We ran LDA on Cs₂LiRhF₆ (#225) and found that its calculated band gap Eg is 1.78 eV.

We ran HSE06 on Sr₃GeH₂ (#63) and found that its calculated band gap Eg is 0.77 eV.

When Rh₅TlAl₄ (#123) (shear strain of +3.6% between the [100] and [001] directions) is calculated with HSE06, the calculated band gap Eg is 0.00 eV.

We ran optB88-vdW on Au₂Ag₂Ga (#127) and found that its calculated band gap Eg is 0.00 eV.